DFT results

Within DFT-HSE06, Bi on La's site in amorphous LaAlO3 (remark: this method failed its lab check; a learned potential made the glass) is found to have a standard deviation over sites of the transition level above valence band (+1/0) of 0.13 eV and a standard deviation over sites of the transition level above valence band (0/-1) of 0.20 eV.
Within DFT-HSE06, Ag in an interstitial position (Ag_i) in a-O66.67Hf16.67Si16.67 (remark: this method failed its lab check; a learned potential made the glass) is found to have a standard deviation over sites of the transition level above valence band (+1/0) of 0.35 eV, a standard deviation over sites of the transition level above valence band (0/-1) of 0.56 eV and a standard deviation over sites of the transition level above valence band (+1/-1) of 0.45 eV.
Within DFT-HSE06, Cr on Si's site in amorphous Al2SiO5 (remark: this method failed its lab check; a learned potential made the glass; HSE06 spreads holes too much in silica; the carrier often lies away from the defect) is found to have a standard deviation over sites of the transition level above valence band (+2/+1) of 0.40 eV.
Within DFT-HSE06, C at the La position (C_La) in a-O60La40 (remark: this method failed its lab check; a learned potential made the glass) is found to have a standard deviation over sites of the transition level above valence band (+1/0) of 0.48 eV, a standard deviation over sites of the transition level above valence band (0/-1) of 0.78 eV and a standard deviation over sites of the transition level above valence band (+1/-1) of 0.25 eV.
Within DFT-HSE06, interstitial Ag in amorphous La2Si2O7 (remark: this method failed its lab check; a learned potential made the glass; the carrier often lies away from the defect) is found to have a standard deviation over sites of the transition level above valence band (+3/+2) of 0.49 eV and a standard deviation over sites of the transition level above valence band (+3/+1) of 0.19 eV.